Simulation summary

CsLu2F8 [Cmmm, no. 65]; DFT-r2SCAN; electron effective mass 5.00 m_0